Computed values

- c-BN, nearest-neighbor O_N–Si_B pair, charge +1, spin 1/2, about Cs symmetry, nucleus: B with 4 N at 1.56 to 1.58 Å, 2.44 Å from the atom with the most spin: PBEsol on HSE06 geometries (remark: this charge is never the stable one) isotropic ¹¹B hyperfine coupling constant 4.46 MHz, ¹¹B anisotropic hyperfine constant b (A∥ = a + 2b) 0.47 MHz, e²qQ/h for ¹¹B 0.25 MHz, spin density integrated over the atom's Voronoi cell 0.006 electrons